Crystal  Space group  Case  Theory  Remark  Result
W2C  P-31m, #162  vacancy-mediated Nb diffusion, on W's site, paired with a vacancy of W  RPBE on r²SCAN geometries  not checked against measurements  solute–vacancy binding energy (positive = attractive) 0.03 eV
CF2 adsorbed on bare InAs(110)  -  coverage 0.64 per nm², intact  r²SCAN+rVV10  a bond of the surface opens  total Bader charge summed over the adsorbate atoms, net of nuclear charge -0.74 e; shift in the local vacuum level above the surface upon adsorption 0.23 eV
Nb2N  P-31m, #162  In-on-Nb substitution, rich limits set by the pure elements or spontaneous vacancies, ignoring other compounds  r²SCAN  not checked against measurements  defect formation energy of dissolved In, Nb-rich chemical potentials, bulk In reference 2.87 eV; defect formation energy of dissolved In, N-rich chemical potentials, bulk In reference 1.29 eV
gaseous BH3(OH2)  -  name: aquatrihydridoboron  binary-encounter-Bethe (BEB) theory on G0W0 levels//ωB97X-D3(BJ)  not checked against measurements  total electron-impact ionization cross section at 100 eV 5.72 Å²; total electron-impact ionization cross section at 200 eV 4.54 Å²; total electron-impact ionization cross section at 500 eV 2.67 Å²; total electron-impact ionization cross section at 1000 eV 1.62 Å²
amorphous InGaZnO4 with no adsorbates  -  band of the symmetric C-H stretch of CH3 bonded to Al (the lower in wavenumber of 2 such; one mode per cell) at the reacting site before the step AlMe2* → AlMe* + Me* (earlier: AlMe3 monomer dissociates at its bond to Me), 1.2 nm² cell  rev-vdW-DF2  not checked against measurements; one small patch, and a learned potential made the glass  per-cell infrared absorption intensity for light polarized normal to the surface 3.7 km/mol
4H-SiC  -  Rh-on-C substitution, 4H polytype, quasi-cubic (k) C site, charge -1, Rh relaxed off the site  r²SCAN  -  Rh displacement from the ideal lattice site 0.56 angstrom
BN  F-43m, #216  O–Si complex (O_N–Si_B), charge +1, spin 1/2, about Cs symmetry  PBEsol on HSE06 geometries  this charge is never the stable one  integrated spin density summed over all B sites 0.55 electrons; integrated spin density summed over all N sites 0.19 electrons; integrated spin density summed over all O sites 0.11 electrons; integrated spin density summed over all Si sites 0.15 electrons
amorphous In-Ga-Zn-O (In:Ga:Zn = 1:4:1)  -  Ga atom (bonded to 4 O; 3.58 Å from the defect) (the lower in coupling of 2 such) at an O vacancy (charge +2; the missing O was bonded to 2 Ga and 2 Zn; nearest metals Ga at 2.0 Å, Zn at 2.4 Å, Ga at 2.8 Å, Zn at 2.9 Å and Zn at 3.3 Å)  r²SCAN  such values missed their lab check; a learned potential made the glass  ⁷¹Ga quadrupolar coupling constant C_Q 17.1 MHz; ηQ 0.31
diamond cubic Si  Fd-3m, #227  N–O complex (N_i–O_i), net spin 1 μB at charge 0 and 0 μB at charge -1  HSE06  one charge is never the lowest (negative U)  offset ΔQ of the potential energy curve minima for charge states 0 and -1 2.35 amu^½ Å; maximum atomic displacement between charge states 0 and -1 0.30 angstrom
amorphous In-Ga-Zn-O (In:Ga:Zn = 1:3:2)  -  O atom (bonded to 2 In and 2 Ga; 2.93 Å from the defect) at interstitial H (charge +1; as a hydroxyl; nearest metals Ga at 2.5 Å, Ga at 2.5 Å, Ga at 3.3 Å, Zn at 3.4 Å and Ga at 3.5 Å)  LAK on r²SCAN geometries  such values missed their lab check; a learned potential made the glass  NQCC C_Q for ¹⁷O 0.77 MHz
1.4×10²¹ cm⁻³ Mg-doped GaAlAs2 (P-4m2 host, Ga-site dopant fraction 12.5%)  -  ordered alloy, periodic array of neutral dopants, at the undoped r2SCAN lattice, no spin-orbit coupling  LAK on r²SCAN geometries  not checked against measurements  EV − EF (undoped host with the same number of holes in jellium) 0.284 eV
pristine rutile GeO2(110) after adsorption of 0.9 HBr/nm²  -  1.07 nm² cell  r²SCAN+rVV10  sensitive to the slab's thickness  number of cleaved back bonds in the supercell 0
Sn cluster of 6 atoms on β-Si3N4(10-10) carrying 4.5 NH2/nm² and 4.5 NH/nm²  -  lowest heaped or upright form  r²SCAN+rVV10  -  r_min(Sn-Sn) within the cluster 2.87 angstrom; nearest-neighbor distance to a surface N atom 2.33 angstrom; net Bader charge of the cluster -0.04 e; total Hirshfeld spin moment of the cluster 0.0 Bohr magnetons; energy to detach the cluster from the support with its shape held frozen (positive if bound) 1.44 eV
near-interfacial V_O defect with one S atom added, a-HfO2 on a-In2O3  -  5.4 Å into the amorphous HfO2 from interface 1  HSE06  one site in one model  spin-only total magnetic moment of the supercell, charge state +2 0.00 Bohr magnetons; minimum bond length at the S atom (S–O bond), charge state +2 1.699 angstrom; Q(S) from IAO analysis, charge state +2 0.07 e
the reaction Co(acac)3* → Co(acac)2* + acac* on Co/Si-terminated CoSi(100) precovered with 2.6 CH3 per nm²  -  1.56 nm² cell, acac: acetylacetonate  harmonic transition-state theory on r²SCAN+rVV10//rev-vdW-DF2  the same calculation in rev-vdW-DF2 missed its lab check on clean surfaces' barriers; the surface itself rearranges; any barrier to entering the layer is left out; DFT didn't follow the whole path; an earlier saddle may be higher; the slab's lower magnetic state isn't used; may be too fast, as any rise to the separated fragments isn't counted  log10 of the reactive sticking coefficient at 300 °C, neglecting site blocking by the layer -3.3
intermediate of the gas-phase ligand exchange Co(Me-amd)2 + AlH3 → CoH(Me-amd) + AlH2(Me-amd)  -  quartet, with both the old and the new bonds; Me-amd: N,N'-dimethylacetamidinate  ωB97X-D3(BJ)  -  aluminum–nitrogen distance for the bond that the reaction forms 1.88 angstrom; bond order (Mayer) of the Al–N bond formed on going from reactants to products 0.80
alpha-GaN  -  Ge–Li complex (Ge_Ga–Li_Ga), charge +1, spin 1, about C1 symmetry, nucleus: Ga with 4 N at 1.93 to 1.95 Å, 3.88 Å from the atom with the most spin  HSE06  the isotropic part lacks core polarization  ⁶⁹Ga principal hyperfine coupling constant (smallest in magnitude) -52.3 MHz; middle principal value of A(⁶⁹Ga) by magnitude -55.1 MHz; gallium-69 hyperfine parameter along the principal axis of strongest coupling -56.1 MHz
amorphous gallium zinc oxide with an atomic Ga:Zn ratio of 1:2  -  Zn atom (neighbours O at 1.90, 1.96 and 2.05 Å; H at 1.68 Å; nearest metal Zn at 2.79 Å; 1.68 Å from the defect) at an O vacancy holding two H (charge +2; as one H on metal and a hydroxyl; the missing O was bonded to 4 Zn; nearest metals Zn at 1.8 Å, Zn at 1.9 Å, Zn at 2.1 Å, Zn at 2.4 Å and Zn at 3.4 Å)  LAK on r²SCAN geometries  such values missed their lab check; a learned potential made the glass; the sign means little, as η is near 1  nuclear quadrupole coupling constant C_Q of ⁶⁷Zn -16.9 MHz; ηQ 0.99
bare (0001)-oriented cobalt surface  -  C atom (bonded to 3 H and C) of intact adsorbed BuOH, coverage 1.19 per nm²  r²SCAN ΔSCF on r²SCAN+rVV10 geometries  not checked against measurements; the hole is probably overscreened in this small cell  core-level C 1s binding-energy shift (relative to C bonded to 3 H and C in gaseous BuOH, after adding the adsorbate-free surface's work function) -0.66 eV; final-state (screening) part of the C 1s shift (relative to C bonded to 3 H and C in gaseous BuOH, after adding the adsorbate-free surface's work function) -1.85 eV
added iridium atom in sp²-hybridized amorphous BN  -  charge 0, mean over cells  r²SCAN+rVV10 on r²SCAN geometries  not checked against measurements; the glass is a bond-switching model; the guest binds to a flaw of the glass in some cells; the glass settles at the lowest site, which raises the barrier; a lower path may be missing  migration energy barrier to a distance of 10 Å, referenced to the lowest site 2.92 eV
amorphous form of In2O3  -  H atom (neighbours In at 1.92 Å (which has 5 O), In at 2.11 Å (5 O); nearest O at 2.65 and 2.67 Å) at an O vacancy holding one H (charge 0; as H on metal; the missing O was bonded to 4 In; nearest metals In at 2.4 Å, In at 2.5 Å, In at 2.5 Å, In at 2.5 Å and In at 2.6 Å)  LAK on r²SCAN geometries  a learned potential made the glass; it may ionize in a larger cell; this form is never the stable one in HSE06  atomic s spin population ρs in the PAW sphere 0.019 electrons
Si2Cl6 adsorbed on Si-terminated IrSi(011) (axes b < a < c) with 19.1 Ir per nm² adsorbed beforehand  -  1.57 nm² cell  RPBE//rev-vdW-DF2  the same calculation in rev-vdW-DF2 missed its lab check on clean surfaces; the surface itself rearranges; it binds differently on the clean surface  E_ads − E_ads(clean surface), positive if weaker 0.22 eV
amorphous Al2O3 surface with an F coverage of 7.2 nm⁻²  -  ligand transfer F* + B(CH3)3 → CH3* + BF(CH3)2, which hands CH3 to a top Al atom (originally bonded to 2 O and 2 F), 1.11 nm² cell  transition-state theory on rev-vdW-DF2//r²SCAN+rVV10  r2SCAN+rVV10 missed its lab check on barriers; one patch of a glass that a learned potential made; the surface is metastable, as it has a lower form  log10 of the gas-surface reaction rate per open site in s⁻¹ at 1 Torr and 150 °C, gas phase as the initial state -4.3; log10 of the gas-surface reaction rate per open site in s⁻¹ at 1 Torr and 250 °C, gas phase as the initial state -3.5; log10 of the gas-surface reaction rate per open site in s⁻¹ at 1 Torr and 350 °C, gas phase as the initial state -3.0; common logarithm of the elementary-step rate constant in s⁻¹ at 150 °C, referenced to the adsorbed state 3.7; common logarithm of the elementary-step rate constant in s⁻¹ at 250 °C, referenced to the adsorbed state 5.1; common logarithm of the elementary-step rate constant in s⁻¹ at 350 °C, referenced to the adsorbed state 6.1
clean (001) face of TiSi2 in the C54 structure  -  Si atom (bonded to 3 H and N, and to Ti of the surface) of intact adsorbed SiH3(NiPr2), coverage 0.64 per nm²  r²SCAN ΔSCF on r²SCAN+rVV10 geometries  not checked against measurements; the thin slab distorts; the surface is metastable, as it has a lower form; a bond of the surface opens  ΔBE(Si 2p3/2) vs. Si bonded to 3 H and N in SiH3(NiPr2)(g) (adsorbate-free surface work function added) -2.38 eV; initial-state part of the Si 2p3/2 shift (relative to Si bonded to 3 H and N in gaseous SiH3(NiPr2), after adding the adsorbate-free surface's work function) 0.59 eV; final-state (screening) part of the Si 2p3/2 shift (relative to Si bonded to 3 H and N in gaseous SiH3(NiPr2), after adding the adsorbate-free surface's work function) -2.97 eV